Calculated properties

Calculations on the gas-phase dissociation SnF4(OMe2)⁻ (in loosely held pieces) → SnF4⁻ + Me2O with ωB97M-V//ωB97X-D3(BJ) (remark: not checked against measurements) yield a ΔE of dissociation at 0 K of 0.27 eV.

With DFT-LDA, we obtain for wurtzite-structure AlN containing 4.17 at.% beryllium and 4.17 at.% hafnium relative to total cations (zero pressure, one Al44Be2Hf2N48 SQS, single-domain state) (remark: not checked against measurements) an elastic tensor component C11 of 377 GPa, an elastic tensor component C12 of 144 GPa, an elastic tensor component C13 of 119 GPa, an elastic tensor component C33 of 340 GPa and an elastic tensor component C44 of 111 GPa.